Computed values

HSE06 (partly with r2SCAN force constants) + T-matrix gives a Gd-for-Ga substitution in zinc blende gallium monoarsenide (neutral) (remark: not checked against measurements; from a small supercell, whose images affect the defect strongly) a lowest frequency of resonant phonon scattering, identified from phase shifts, sharp or broad of 1.3 THz.
RPBE on r2SCAN geometries gives La diffusion via vacancies in wolfram (Im-3m) (on W's site, paired with a vacancy of W) (remark: the same calculation in r2SCAN missed its lab check on differences between solutes; may not be converged with the cell's size) a diffusion activation energy at the equilibrium vacancy concentration of 4.34 eV and a diffusion activation energy at constant vacancy concentration of 1.10 eV.
DFT-r2SCAN predicts that an Y-for-Al substitution adjacent to the O vacancy in α-aluminum(III) oxide (R-3c) (in its lowest form at each charge) (remark: not checked against measurements) has a lowest eigenvalue of the elastic dipole tensor in charge state 0 (positive for lattice expansion) of 7.9 eV, a middle principal value of the elastic dipole tensor Pij at q = 0 (positive = expands the crystal) of 18.4 eV and a largest principal value of the elastic dipole tensor in charge state 0 (positive for lattice expansion) of 19.6 eV.
DFT-HSE06 predicts that an Al-for-Ge substitution adjacent to an Al-for-Ge substitution in rutile germanium(IV) oxide (in its lowest form at each charge) (remark: the pair may not be bound; not checked against measurements) has an algebraically smallest eigenvalue of Pij, the elastic dipole tensor, in the -2 charge state with EF at the valence-band edge (positive if the crystal expands) of -0.6 eV, a median eigenvalue of Pij for q = -2 and EF = Ev (positive = lattice expansion) of 1.1 eV and a largest elastic dipole eigenvalue at charge -2, Fermi energy at the valence-band maximum (positive if the lattice expands) of 1.3 eV.
DFT-HSE06 predicts that a regular Si-N bond near the interface of nitrided SiO2 on the polar faces of 4H-SiC (1.6 Å into the amorphous SiO2 from interface 1, the Si face, (0001), of 4H-SiC against nitrided SiO2, total charge 0, reaction: Si-N + H2O → Si-OH + H-N) (remark: one path at one site in one model; may include a change elsewhere in the stack; not checked against measurements) has an EIS − E(site⁰) − E(H2O, gas) of -0.07 eV, a ΔETS vs. neutral site + H2O(g) of 1.25 eV and an energy of the final state with respect to the neutral site plus free H2O of 0.29 eV.
DFT-r2SCAN predicts that a free-standing 1.34 nm diameter [0001] nanowire of TaN (P-6m2) (38 atoms per repeat, as Ta19N19) (remark: magnetic here, unlike the bulk, perhaps spuriously) has an average bond length change upon relaxation from the ideal cut of -1.3 % and a max. NW cross-sectional width (nucleus to nucleus) of 12.4 angstrom.
G0W0@ωB97X-D3(BJ)//ωB97X-D3(BJ) predicts that gaseous AlH2(AsH3) (name: (arsine)dihydridoaluminium) (remark: not checked against measurements) has an EB of occupied level 1 (numbered from the HOMO, degenerate levels grouped) of 6.9 eV, an EB of occupied level 2 (numbered from the HOMO, degenerate levels grouped) of 10.4 eV, an EB of occupied level 3 (numbered from the HOMO, degenerate levels grouped) of 10.7 eV, an EB of occupied level 4 (numbered from the HOMO, degenerate levels grouped) of 11.1 eV, an EB of occupied level 5 (numbered from the HOMO, degenerate levels grouped) of 13.8 eV and an EB of occupied level 6 (numbered from the HOMO, degenerate levels grouped) of 14.3 eV.
DFT-r2SCAN gives the recoil ejection of Co from the surface of pristine cobalt (0001) surface (kick 25° from the outward normal at a random open azimuth to the Co atom, which has 9 Co-Co bonds to the surface and is outermost, 0.63 nm² cell at 0 K) (remark: this method missed its lab check on differences between elements' cohesive energies) an unrelaxed binding energy of Co (cost of removal as a neutral atom, all atoms fixed) of 5.96 eV.
RPBE//r2SCAN+rVV10 gives the etch step (*O)2SiCl2 + HCl(g) + H2O(g) → (*O)SiCl3 + *OH + H2O(g) (HCl breaking the Si-O back bond, with H2O as the proton's relay) on hydroxylated α-quartz SiO2(0001) (9.7 geminal silanols/nm²) (1.44 nm² cell) (remark: r2SCAN+rVV10 missed its lab check on barriers; a lower path may exist) a saddle-point energy relative to the separated-reactant asymptote of 2.42 eV and an Ea,rev (from adsorbed products) of 1.78 eV.
HSE06 on r2SCAN geometries gives an O atom (bonded to 2 Ga and 1 Zn; 2.66 Å from the defect) at an O vacancy (charge +2; the missing O was bonded to 1 In and 2 Ga; nearest metals In at 2.2 Å, Ga at 2.4 Å, Ga at 2.8 Å, Ga at 2.9 Å and Zn at 3.0 Å) in non-crystalline In–Ga–Zn oxide with [In]:[Ga]:[Zn] = 1:3:2 (remark: such values missed their lab check; a learned potential made the glass) a C_Q(¹⁷O) of 3.88 MHz.
PBEsol on rescaled r2SCAN geometries predicts that a free-standing 1.13 nm thick (10-11) film of NbSi2 (P6222) (29 atomic layers, both faces Si-terminated and cut 0.67 Å above the next Si layer, 300 K, current along [1-210]) (remark: not checked against measurements; partly reconstructed from the ideal cut) has a width-normalised ballistic conductance for a chemical potential shift of -0.2 eV of 2.34 G₀/nm, a width-normalised ballistic conductance for a chemical potential shift of -0.1 eV of 2.14 G₀/nm, a width-normalised ballistic conductance for a chemical potential shift of +0.1 eV of 2.77 G₀/nm and a width-normalised ballistic conductance for a chemical potential shift of +0.2 eV of 2.79 G₀/nm.
RPBE predicts that Co/Al(111) (single adatom, 1.5% biaxial compression) (remark: the same calculation in r2SCAN+rVV10 missed its lab check on metal adatoms; the adatom is metastable, as it's lower once it enters or rearranges the surface; functionals disagree on its spin) has an adsorption energy relative to the free atom (negative = bound) of -2.983 eV.